- monoclinic SbPO4 (No. 11): r2SCAN+rVV10 elastic constant (C46) 4.2 GPa
- tetragonal HfTa5B4 (No. 83): r²SCAN elastic constant (C11) 518 GPa, elastic constant (C12) 100 GPa, elastic constant (C13) 141 GPa, elastic constant (C33) 448 GPa, elastic constant (C44) 197 GPa, elastic constant (C66) 156 GPa
- monoclinic ZnIn2Ga6 (No. 10): r²SCAN elastic constant (C46) 0.9 GPa
- triclinic BaZnCo2F8 (No. 2): r2SCAN+U elastic constant (C45) 6.2 GPa, elastic constant (C46) 2.3 GPa, elastic constant (C56) 6.4 GPa
- monoclinic Ag3FeV2O8 (No. 15): r2SCAN+U elastic constant (C46) 1.7 GPa
- orthorhombic Ti2Co2Ga (No. 71): r²SCAN elastic constant (C11) 280 GPa, elastic constant (C12) 113 GPa, elastic constant (C13) 138 GPa, elastic constant (C22) 362 GPa, elastic constant (C23) 97.3 GPa, elastic constant (C33) 235 GPa
- K3FeS3 (P21/c): r2SCAN+rVV10 elastic constant (C44) 9.6 GPa, elastic constant (C55) 11.7 GPa, elastic constant (C66) 10.0 GPa, elastic constant (C15) 5.7 GPa, elastic constant (C25) 0.2 GPa, elastic constant (C35) 4.1 GPa
- monoclinic KSmP4O12 (No. 15): r²SCAN elastic constant (C11) 87.4 GPa, elastic constant (C12) 1.0 GPa, elastic constant (C13) 13.7 GPa, elastic constant (C22) 59.1 GPa, elastic constant (C23) 23.9 GPa, elastic constant (C33) 96.5 GPa
- tetragonal MgWPd6 (No. 123): r²SCAN elastic constant (C11) 320 GPa, elastic constant (C12) 88.0 GPa, elastic constant (C13) 152 GPa, elastic constant (C33) 293 GPa, elastic constant (C44) 122 GPa, elastic constant (C66) 59.8 GPa
- tetragonal CaSc2Cu3 (No. 123): r²SCAN elastic constant (C11) 107 GPa, elastic constant (C12) 54.0 GPa, elastic constant (C13) 48.7 GPa, elastic constant (C33) 126 GPa, elastic constant (C44) 28.7 GPa, elastic constant (C66) 42.3 GPa
- BaAu2O4 (I41/a): r²SCAN elastic constant (C11) 126 GPa, elastic constant (C12) 71.6 GPa, elastic constant (C13) 87.7 GPa, elastic constant (C33) 240 GPa, elastic constant (C44) 38.1 GPa, elastic constant (C66) 32.0 GPa
- Cs2NaGdP2 (Ibam): r2SCAN+rVV10 elastic constant (C44) 6.5 GPa, elastic constant (C55) 14.7 GPa, elastic constant (C66) 8.5 GPa